Calculated properties

beta-Ga2O3 (C2/m, no. 12), carbon–lithium complex (C(O)–Li(Ga)), charge +2, on the O site with 3 Ga at 1.84 to 1.94 Å, the O site with 4 Ga at 1.87 to 2.07 Å and the Ga site with 6 O at 1.94 to 2.08 Å, atom: O with 1 C at 1.30 Å, 1 Ga at 2.01 Å and 1 Li at 2.25 Å, part of the defect by r2SCAN meta-GGA => O Bader charge q (ground state) -1.30 e
initially clean α-Al2O3(1-102) surface with 4.1 O atoms per nm² each replaced by 2 Br, 1.22 nm² cell by HSE06//r2SCAN+rVV10 (remark: a rebuilt layer, which a real surface needn't reach) => modification-induced vacuum level shift, measured against the potential deep inside the slab 1.72 eV